First-principles data

Task: estimate the HSE06 result for K₂VBr₅ (space group C2, No. 5).
Answer: calculated electronic band gap 3.13 eV

Task: estimate the HSE06 result for NaLiAg₂Cl₆ (space group C2/c, No. 15).
Answer: calculated electronic band gap 0.00 eV

Q: What does HSE06 give for KPaV₂O₈ (space group P-3m1, No. 164)?
A: The calculated electronic band gap is 4.69 eV.

Q: What does HSE06 give for C₂₈H₂₈Br₂N₄O₁₀Zn (space group P-1, No. 2)?
A: The calculated electronic band gap is 3.44 eV.

Task: estimate the HSE06 result for LaIrPtP₂ (space group P4/nmm, No. 129).
Answer: calculated electronic band gap 0.00 eV

Q: What does r2SCAN+rVV10 give for CaLa₄Se₅ (space group I4/m, No. 87)?
A: The calculated electronic band gap is 0.00 eV.

Task: estimate the HSE06 result for KNaPa₂S₅ (space group I4/mcm, No. 140).
Answer: calculated electronic band gap 0.83 eV

Task: estimate the HSE06 result for Rb2CdI2Cl2 (space group I4/mmm).
Answer: calculated electronic band gap 3.40 eV

Task: estimate the HSE06 result for C₁₆H₁₄Cl₂Cu₂N₂O₂ (space group P2₁/c, No. 14).
Answer: calculated electronic band gap 2.80 eV

Task: estimate the r²SCAN result for YScIn₂ (space group Fm-3m, No. 225).
Answer: calculated electronic band gap 0.00 eV

Task: estimate the r²SCAN result for IrAgZn₆ (space group Pmm2, No. 25).
Answer: calculated electronic band gap 0.00 eV

Q: What does HSE06 give for C₁₆H₁₁AgF₂N₃O₂P (space group P-1, No. 2)?
A: The calculated electronic band gap is 2.63 eV.